compound, symmetry, system, functional, remark, result
lautite (CuAsS), -, "neutral As-site vacancy, 24-atom cell", r²SCAN, -, electronic density of states near the Fermi level (within about 0.4 eV) 0.281 states/eV per atom
In3AlSb3As, "Pmmm, No. 47", "Cd at the In position (site 2 of 2), 5.56% Cd", revPBE+D3(BJ), -, electronic density of states near the Fermi level (within about 0.4 eV) 0.463 states/eV per atom
AlB2-type YB2, P6/mmm, "Cl substituting for B, under -1% of biaxial strain in the (0001) plane, 1 in 16", LDA (VWN), -, electronic density of states near the Fermi level (within about 0.4 eV) 0.268 states/eV per atom
NiCu9, "P-6m2, No. 187", "Ag at the Cu position (site 1 of 5), 11.1% Ag", revTPSS, -, electronic density of states near the Fermi level (within about 0.4 eV) 0.464 states/eV per atom; net spin magnetic moment per cell 0.000 Bohr magnetons; maximum spin magnetic moment on a single atom 0.000 Bohr magnetons
bcc Nb, -, -, GGA-PBE, doubtful, electronic density of states near the Fermi level (within about 0.4 eV) 1.343 states/eV per atom
delta-MoN, "P63mc, No. 186", "neutral interstitial He, 32-atom cell", r²SCAN+rVV10, -, electronic density of states near the Fermi level (within about 0.4 eV) 0.322 states/eV per atom
HfWO5, "Pm, No. 6", "Cl at the O position (site 5 of 5), 1 in 20", GGA-PBEsol, -, electronic density of states near the Fermi level (within about 0.4 eV) 0.074 states/eV per atom
NbW2MoSe8, "Pmm2, No. 25", -, GGA-PBE, -, electronic density of states near the Fermi level (within about 0.4 eV) 0.267 states/eV per atom
TaC, "P63mc, No. 186", "Ga at the Ta position (site 2 of 2), 1 in 16", GGA-PBE, -, electronic density of states near the Fermi level (within about 0.4 eV) 0.423 states/eV per atom
Si2CGe, "R3m, No. 160", -, LDA, -, electronic density of states near the Fermi level (within about 0.4 eV) 0.262 states/eV per atom
HfZrTi4N6, "P-1, No. 2", -, GGA-PBEsol, doubtful: it relaxed to a cell whose proportions differ from the given one's by over 8%, electronic density of states near the Fermi level (within about 0.4 eV) 0.372 states/eV per atom
Ni4Si3Ge, Pm, "Zn substituting for Si (next to 2 Ge and 6 Ni), 16.7% Zn", LAK, -, electronic density of states near the Fermi level (within about 0.4 eV) 0.252 states/eV per atom
CoIr2Ni5Si8, Pm, -, r²SCAN, -, electronic density of states near the Fermi level (within about 0.4 eV) 0.272 states/eV per atom
ThAu, "Cmcm, No. 63", "neutral antisite Au on the Th sublattice, 24-atom cell", r²SCAN+SOC, -, electronic density of states near the Fermi level (within about 0.4 eV) 0.868 states/eV per atom
MnSb2Se4, "P-1, No. 2", -, LDA, not the ground state, electronic density of states near the Fermi level (within about 0.4 eV) 0.106 states/eV per atom; maximum spin magnetic moment on a single atom 4.607 Bohr magnetons
MgFeB4, P6/mmm, -, GGA-PBE, -, electronic density of states near the Fermi level (within about 0.4 eV) 0.448 states/eV per atom; spin polarisation of the electronic states near the Fermi level -19.00 %; maximum spin magnetic moment on a single atom 2.093 Bohr magnetons